Computed values

WPd2(1 0 0) surface (Immm), film 5.5 angstroms in thickness / r2SCAN+SOC (remark: doubtful: it includes the strain energy of another functional's geometry) / surface energy: 2.21 J/m²
BaCdOS(11-20) surface (P63mc), film 8.3 angstroms in thickness / SevenNet-0 (machine-learned potential) / surface energy: 0.44 J/m²
Au2Cu(0 0 1) surface (I4/mmm), film 21.9 angstroms in thickness / r2SCAN+SOC (remark: doubtful: it includes the strain energy of another functional's geometry) / surface energy: 0.88 J/m²
TiMo3 (Cmmm), (010) surface, 11.2 Å film / DFT-LDA (remark: doubtful: it includes the strain energy of another functional's geometry) / surface energy: 3.03 J/m²